Formula  Symmetry  System  Functional  Remark  Result
ordered Sn$_{1.5}$Ge$_{1.5}$N$_{4}$  R3  -1.6% biaxial strain in the (0001) plane  PBEsol  -  energy difference ΔE with respect to the unstrained lattice 5.490 meV/atom; avg. in-plane stress (+ = tension) -3.963 GPa
Zn4S3Se  P3m1  +0.5% biaxial strain in the (11-20) plane  Stillinger-Weber (force field)  -  energy difference ΔE with respect to the unstrained lattice 0.384 meV/atom; avg. in-plane stress (+ = tension) 0.570 GPa
Ga$_{8}$SnGeO$_{16}$  P-1  -1% biaxial strain in the (010) plane  GFN1-xTB (tight binding)  -  energy difference ΔE with respect to the unstrained lattice 1.283 meV/atom; avg. in-plane stress (+ = tension) -1.882 GPa
ordered Sc$_{0.5}$In$_{0.5}$N  R-3m  +0.75% uniaxial strain along [0001]  PET-MAD-S 1.6 (machine-learned potential)  -  energy difference ΔE with respect to the unstrained lattice 0.691 meV/atom; σ (uniaxial, tension positive) 2.505 GPa
TiSnS$_{3}$Se  P3m1  -3% biaxial strain in the (0001) plane  PBE+D3(BJ)  -  energy difference ΔE with respect to the unstrained lattice 21.05 meV/atom; avg. in-plane stress (+ = tension) -5.334 GPa
HfTaSe$_{4}$  -  2D slab, -2% uniaxial strain in its plane, at right angles to a shortest lattice vector  PET-OMat-S (machine-learned potential)  -  energy difference ΔE with respect to the unstrained lattice 3.411 meV/atom; uniaxial stress (tension positive) -1.488 N/m
Fe$_{3}$NiN  Pm-3m  +0.75% uniaxial strain along [110]  BLYP  doubtful: it includes the strain energy of another functional's geometry  energy difference ΔE with respect to the unstrained lattice -2.396 meV/atom
BaSrTiSnO$_{6}$  Pmmm  +2.4% biaxial strain in the (100) plane, other dimensions held  rigid-ion Morse (force field)  -  energy difference ΔE with respect to the unstrained lattice 16.08 meV/atom; avg. in-plane stress (+ = tension) 7.677 GPa
Li$_{4}$NbO$_{4}$  I4/m  +3% uniaxial strain along [100], other dimensions held  PET-MAD-S 1.6 (machine-learned potential)  -  energy difference ΔE with respect to the unstrained lattice 3.500 meV/atom; σ (uniaxial, tension positive) 3.647 GPa
CdAs$_{2}$O$_{6}$  P-31m  +1.5% biaxial strain in the (0001) plane, other dimensions held  PET-MAD-S 1.6+D3(BJ) (machine-learned potential)  -  energy difference ΔE with respect to the unstrained lattice 7.459 meV/atom; avg. in-plane stress (+ = tension) 7.015 GPa
NaLaZn$_{2}$Cd$_{2}$P$_{4}$  Pm  +3% uniaxial strain along [010]  PBEsol  -  energy difference ΔE with respect to the unstrained lattice 5.909 meV/atom; σ (uniaxial, tension positive) 3.107 GPa
YTlBr$_{4}$  Cmmm  +1.5% uniaxial strain along [001]  PET-OMAD-S (machine-learned potential)  -  energy difference ΔE with respect to the unstrained lattice 0.643 meV/atom; σ (uniaxial, tension positive) 0.365 GPa
In2AlP2Sb  Imm2  +0.75% biaxial strain in the (100) plane  PET-OMAD-S (machine-learned potential)  -  energy difference ΔE with respect to the unstrained lattice 1.072 meV/atom; avg. in-plane stress (+ = tension) 0.849 GPa
Fe$_{2}$AlB$_{2}$  Cmmm  -0.5% biaxial strain in the (100) plane  SevenNet-l3i5 (machine-learned potential)  -  energy difference ΔE with respect to the unstrained lattice 0.217 meV/atom; avg. in-plane stress (+ = tension) -0.744 GPa
CoIrNi$_{2}$Si$_{8}$  R-3m  -1% uniaxial strain along [0001]  r2SCAN  doubtful: it includes the strain energy of another functional's geometry  energy difference ΔE with respect to the unstrained lattice 1.331 meV/atom
Sc$_{2}$AgCuCl$_{8}$  P-4  +4.5% biaxial strain in the (110) plane  SevenNet-l3i5 (machine-learned potential)  -  energy difference ΔE with respect to the unstrained lattice 2.910 meV/atom; avg. in-plane stress (+ = tension) 0.355 GPa
TiOHCl  Pmm2  -1.6% biaxial strain in the (001) plane  LDA  doubtful  energy difference ΔE with respect to the unstrained lattice 4.818 meV/atom; avg. in-plane stress (+ = tension) -4.465 GPa
NaNiO2  P21/c  +3% biaxial strain in the (001) plane, other dimensions held  PET-OMat-S (machine-learned potential)  -  energy difference ΔE with respect to the unstrained lattice 12.89 meV/atom; avg. in-plane stress (+ = tension) 6.305 GPa
GaAlPSb  P3m1  +3% biaxial strain in the (0001) plane, other dimensions held  PBEsol  -  energy difference ΔE with respect to the unstrained lattice 17.98 meV/atom; avg. in-plane stress (+ = tension) 3.920 GPa
CdZn5S5Se  P3m1  -1.6% biaxial strain in the (10-10) plane  PET-OMat-S (machine-learned potential)  -  energy difference ΔE with respect to the unstrained lattice 4.073 meV/atom; avg. in-plane stress (+ = tension) -1.883 GPa
anatase TiO$_{2}$  -  -1.2% biaxial strain in the (001) plane  PBE  -  energy difference ΔE with respect to the unstrained lattice 2.793 meV/atom; avg. in-plane stress (+ = tension) -3.073 GPa
AlH3  Pnnm  +2% uniaxial strain along [100]  vdW-DF  -  energy difference ΔE with respect to the unstrained lattice 0.911 meV/atom; σ (uniaxial, tension positive) 1.429 GPa
HfNb5N6  P-6m2  -1.2% uniaxial strain along [11-20]  MACE-MPA-0 (machine-learned potential)  -  energy difference ΔE with respect to the unstrained lattice 2.293 meV/atom; σ (uniaxial, tension positive) -5.625 GPa
Li3AgCl3Br  I4mm  +1% uniaxial strain along [110]  PBE  -  energy difference ΔE with respect to the unstrained lattice 0.221 meV/atom; σ (uniaxial, tension positive) 0.341 GPa